laitakarite (Bi₄Se₃), Fe dopant on a Bi site (FeBi) (3-fold site), 6.25% Fe-doped | DFT-HSE06 (remark: doubtful: the moment doesn't fit the electron count, so bands are partly filled on this k-mesh) | computed energy separation between the highest filled and lowest empty states 0.000 eV | net magnetic moment of the simulation cell (spin only) 2.75 μ_B | maximum site-projected spin moment 3.405 μ_B
HgZn₇S₄Te₄ (P3m1), neutral Zn vacancy defect (VZn) (site 4 of 7), 48-atom host supercell | PBEsol+D3(BJ) | computed energy separation between the highest filled and lowest empty states 0.000 eV
kesterite CZTSe, In dopant on a Cu site (InCu) (site 1 of 2), substitution level 1/8 | SCAN+rVV10 | computed energy separation between the highest filled and lowest empty states 0.000 eV
Cs₂BaThS₄ (P2/m), As dopant on a S site (AsS) (next to 1 Th), 12.5% As-doped | r2SCANh | computed energy separation between the highest filled and lowest empty states 1.145 eV | net magnetic moment of the simulation cell (spin only) 1 μ_B | maximum site-projected spin moment 0.606 μ_B
SbTe (P-3m1) | optB88-vdW | computed energy separation between the highest filled and lowest empty states 0.000 eV
Li2Sn2Se3 (P-1), Mg substituting for Li, 1 in 10 | DFT-HSE06 | computed energy separation between the highest filled and lowest empty states 0.000 eV
Ga₃AlN₂P₂ (Amm2) | optB86b-vdW | computed energy separation between the highest filled and lowest empty states 0.000 eV
PbZnS2 (P3m1) | DFT (LDA) | computed energy separation between the highest filled and lowest empty states 0.144 eV
SnGe₁₃ (Cm), neutral Ge vacancy defect (VGe) (site 3 of 13), 42-atom host supercell | DFT-HSE06 | computed energy separation between the highest filled and lowest empty states 0.000 eV
InAlAsSb (Pm), neutral Al vacancy (site 3 of 3), 24-atom cell | DFT-PBEsol | computed energy separation between the highest filled and lowest empty states 0.000 eV
M'-type lutetium tantalate, Pd dopant on a Lu site (PdLu), substitution level 1/4 | HISS | computed energy separation between the highest filled and lowest empty states 2.413 eV | net magnetic moment of the simulation cell (spin only) 1 μ_B | maximum site-projected spin moment 0.633 μ_B
zircon-type yttrium orthovanadate, Re dopant on an Y site (Re_Y), substitution level 1/8 | r2SCANh | computed energy separation between the highest filled and lowest empty states 1.779 eV | net magnetic moment of the simulation cell (spin only) 4 μ_B | maximum site-projected spin moment 1.679 μ_B